DFT results

formula	symmetry	system	method	remark	result
H + In system (two neutral atoms in free space)	-	lowest state found, impact parameter b = 0, vs. E_cm	scalar-relativistic r²SCAN	not checked against measurements	distance of closest approach (at 1000 eV) 0.1993 Å; distance of closest approach (at 3000 eV) 0.1067 Å
the gas-phase reaction Ru(hfac)3 + H2O → Ru(OH)(hfac)2 + Hhfac	-	hfac: hexafluoroacetylacetonato	PBE0-D3(BJ)	not checked against measurements	reaction enthalpy at 298 K 141.2 kJ/mol; reaction entropy at 298 K and 1 bar 63 J/(mol K)
bond-breaking step MoO₂Br₂* → MoO₂Br* + Br* on bromine-precovered molybdenum (110), 3.6 Br nm⁻²	-	slab cell with a surface area of 1.12 nm²	rev-vdW-DF2	the saddle has no imaginary mode on a rigid slab; the layer rearranges into a higher form than its reference, and a lower one may exist	Mo-Br distance in the transition state (breaking bond) 3.86 Å; net Bader charge on the adsorbate in the transition state -1.87 e; zero-point correction to the forward barrier -0.01 eV
amorphous SiCN:H dielectric whose H atomic fraction is 39% (represented by Si₃₆N₂₂C₂₈H₅₄)	-	reaction Si-N + CH3OH → Si-OCH3 + H-N of one molecule with one Si-N bond, at one 1.77 Å bond picked for a low transition state, with the attacked Si bonded to 2 N and 2 C, and the leaving N to 1 H and 2 Si at angles of 116° and 118° to the bond, at the transition state	r²SCAN+rVV10	the glass is a bond-switching model; the attacked bond doesn't fully break	imaginary wavenumber with the rest of the glass held still 904 cm-1; distance from the attacked Si to the leaving N 1.92 Å; distance from the attacked Si to the molecule's O 2.00 Å; distance from the molecule's O to the transferred H 1.17 Å; distance from the leaving N to the transferred H 1.31 Å
gas-phase dissociative ionization e⁻ + PbMe2 → PbMe + CH3⁺ + 2 e⁻	-	-	ωB97M-V//ωB97X-D3(BJ)	not checked against measurements	thermochemical threshold energy at 0 K 11.62 eV
t-phase ZrO₂ (space group P42/nmc) with 6.25 cation% Si	-	coherent with the (111) plane of the polar phase at +1% biaxial strain, in its own most stable orientation, one SQS supercell (Zr₃₀Si₂O₆₄)	DFT-LDA	not checked against measurements	mean optical permittivity 5.41
gaseous RuO2Cl2	-	name: dichlorodioxoruthenium	PBE0-D3(BJ)//ωB97X-D3(BJ)	not checked against measurements; the double hybrid and the other functionals disagree	vertical ionization energy 10.31 eV
2H-phase WSe₂ (P63/mmc) with 2% Ta-for-W substitution (dopant concentration 3.2×10²⁰ cm⁻³)	-	layered bulk, neutral dopants in a periodic supercell, undoped r2SCAN+rVV10 lattice parameters, without SOC	r²SCAN on r²SCAN+rVV10 geometries	not checked against measurements	band velocity relative to the undoped band's (corrected for the array's band folding, at the Fermi surface) 0.96; spectral weight kept by the unfolded band (at the Fermi surface) 82 %; share of the band on Ta (at the Fermi surface) 4.8 %; share of the band on the replaced atom before doping (at the Fermi surface) 1.4 %
C + La system (two neutral atoms in free space)	-	pair energy minus the sum of the isolated-atom energies, lowest state found	scalar-relativistic LDA	not checked against measurements	interaction energy (0.15 Å apart) 10976.7 eV; interaction energy (0.2 Å apart) 6286.5 eV; interaction energy (0.25 Å apart) 3870.5 eV; interaction energy (0.3 Å apart) 2544.6 eV; interaction energy (0.35 Å apart) 1766.4 eV; interaction energy (0.4 Å apart) 1268.2 eV
a-InGaZnO (In:Ga:Zn = 1:1:2)	-	O atom (neighbours Ga at 1.84 Å (which has 4 O), Zn at 1.94 Å (4 O), In at 2.06 Å (5 O); 2.62 Å from the defect) at an O vacancy (charge +1; the missing O was bonded to 1 In, 1 Ga and 2 Zn; nearest metals Zn at 2.2 Å, Ga at 2.3 Å, In at 2.5 Å, Zn at 2.7 Å and Zn at 2.9 Å)	LAK on r²SCAN geometries	a learned potential made the glass; this form is never the stable one in HSE06	net s spin on the atom (in its PAW sphere) 0.008 electrons; net p spin on the atom (in its PAW sphere) 0.047 electrons
freestanding polar orthorhombic (Pmn2_1) HfO₂ (010) slab with 4 cation layers	-	3.4 x 5.1 x 3.8 Å reference cell for hkl, uncovered surfaces	HSE06 on r²SCAN+rVV10 geometries	not checked against measurements; the k-mesh can miss a band edge	ionisation energy (mean of both faces) 8.99 eV; electron affinity (mean of both faces) 3.05 eV; theoretical band gap (counting any surface states) 5.94 eV
a-InGaZnO (In:Ga:Zn = 4:1:1)	-	Zn atom (bonded to 4 O; 2.83 Å from the defect) at interstitial H (charge -1; as H on metal; nearest metals In at 1.8 Å, In at 2.1 Å, Zn at 2.2 Å, Zn at 2.8 Å and Ga at 3.0 Å)	HSE06 on r²SCAN geometries	such values missed their lab check; a learned potential made the glass; the structure isn't a minimum in HSE06; usually not the lowest form at this charge	quadrupole coupling C_Q of ⁶⁷Zn 23.9 MHz
gas-phase dissociation P2 → P + P	-	parent molecule: diphosphorus	ωB97M-V//ωB97X-D3(BJ)	not checked against measurements	bond dissociation energy at 0 K 5.10 eV
metal-ferroelectric-metal stack of (001)-oriented P4mm PbTiO₃ and Pd(001) electrodes at zero bias	-	17 cation planes thick, ending in PbO, fcc Pd strained to fit the film, abrupt single-domain model	PBEsol with a finer k-mesh on r²SCAN+rVV10 geometries	the same calculation in HSE06 missed its lab check	electron barrier (interface that the polarization points away from) 1.22 eV; electron barrier (interface that the polarization points toward) 0.50 eV; hole barrier (interface that the polarization points away from) 0.45 eV; hole barrier (interface that the polarization points toward) 1.16 eV
monoclinic HfO2(001) between TaC(001) electrodes	-	Hf atom (bonded to 6 O at 1.98 to 2.17 Å; 3.4 Å into the monoclinic HfO2(001) from the electrode's outer plane) in a stack	DFT (r2SCAN)	one small model of the interface	Bader charge of Hf (ground state) 2.66 e; gain of electrons on the atom with a core hole (in the bands within about 1 eV of the Fermi level) 0.73
HfZrO₄	Pc	oxygen divacancy, chemically ordered alloy, most stable configuration at every charge state	DD-r²SCAN	the pair may not be bound; not checked against measurements	lowest principal value of the elastic dipole (positive if it expands the crystal) (charge +4, Fermi level at the valence band top) -6.7 eV; middle principal value of the elastic dipole (positive if it expands the crystal) (charge +4, Fermi level at the valence band top) -1.6 eV; highest principal value of the elastic dipole (positive if it expands the crystal) (charge +4, Fermi level at the valence band top) 5.8 eV
Al(CH2CHCH2)Cl adsorbed on Al/Co-terminated CoAl(110)	-	-	optB88-vdW//rev-vdW-DF2	the same calculation in rev-vdW-DF2 missed its lab check	formation energy (against Al(s), CH4(g), HCl(g) and H2(g)) -0.43 eV
amorphous form of InGaZnO₄	-	Zn atom (neighbours O at 1.86, 1.91, 1.99 and 2.11 Å; nearest metal In at 2.97 Å; 2.72 Å from the defect) at interstitial H (charge 0; as H on metal; nearest metals Zn at 1.7 Å, Zn at 2.7 Å, Zn at 2.8 Å, Ga at 2.9 Å and Zn at 3.0 Å)	HSE06 on r²SCAN geometries	a learned potential made the glass; this form is never the stable one in HSE06	net s spin on the atom (in its PAW sphere) -0.002 electrons; net p spin on the atom (in its PAW sphere) -0.002 electrons; net d spin on the atom (in its PAW sphere) 0.001 electrons
AuCu3-type YIn3	Pm-3m	averaged over orientations, single crystal with fully diffuse surfaces	r²SCAN with spin–orbit coupling + a Boltzmann size-effect model	not checked against measurements; its bulk resistivity comes from a calculation that missed its lab check	square-wire resistivity at 295 K (5 nm wide) 37.0 μΩ cm; square-wire resistivity at 295 K (10 nm wide) 25.4 μΩ cm; square-wire resistivity at 295 K (20 nm wide) 19.6 μΩ cm; square-wire resistivity at 295 K (50 nm wide) 16.2 μΩ cm
gaseous Si(NEt2)(OMe)2	-	name: (diethylamido)dimethoxosilicon	binary-encounter-Bethe (BEB) theory on Hartree-Fock orbitals with an ωB97M-V threshold	not checked against measurements	electron-impact ionization rate coefficient (Maxwellian electrons, kT = 2 eV) 7.1e-16 m³/s; electron-impact ionization rate coefficient (Maxwellian electrons, kT = 3 eV) 4.5e-15 m³/s; electron-impact ionization rate coefficient (Maxwellian electrons, kT = 5 eV) 2.8e-14 m³/s; electron-impact ionization rate coefficient (Maxwellian electrons, kT = 10 eV) 1.5e-13 m³/s
the gas-phase ion-pair formation e⁻ + SbEtCl2 → SbCl2⁻ + C2H5⁺ + e⁻	-	-	CCSD(T)//ωB97X-D3(BJ)	not checked against measurements; a ground state's spin is unsure	thermochemical threshold energy at 0 K 8.62 eV
gaseous WCl3Br	-	name: bromotrichlorotungsten	ωB97X-D3(BJ)	-	zero-point energy 0.121 eV; lowest harmonic wavenumber 69 cm-1; highest harmonic wavenumber 423 cm-1
CuCl + H⁺ dissociation channel of the isolated, rearranged CuHCl⁺ ion	-	-	ωB97M-V//ωB97X-D3(BJ)	not checked against measurements	dissociation energy at 0 K 7.64 eV
RuAl	Pm-3m	free-standing 2.95 nm thick (110) film, 14 atomic layers, with 7.9 H atoms/nm² adsorbed in an ordered layer on the top face, 300 K, current along [001], by projection on atomic spheres	DFT (r2SCAN)	a slightly lower magnetic state may exist	share of the ballistic conductance (layer 12 from the top, Al/Ru) 6.7 %; share of the ballistic conductance (layer 13 from the top, Al/Ru) 7.1 %; share of the ballistic conductance (layer 14 from the top, Al/Ru) 8.6 %